Crystal	Symmetry	System	Functional	Remark	Result
HfWN2	P3m1	-	DFT-PBEsol	-	cell parameter a 3.136 Å; c-axis lattice parameter 6.061 Å; mass density 12.56 g/cc; average distance from each atom to its closest neighbor 1.994 Å
GaAl2InO6	R3	shear strain of +1.5% between the [1-100] and [0001] directions	DFT-r2SCAN	doubtful	mh* (harmonic average over directions) 1.823 m₀
ordered Ge0.375Si0.625	Amm2	-	PET-OMAD-S (machine-learned potential)	-	V/N 20.9 Å3/atom
Bi2AlGaO6	R3	-	MACE-MPA-0 (machine-learned potential)	without LO-TO splitting	top zone-centre optical mode 647 cm-1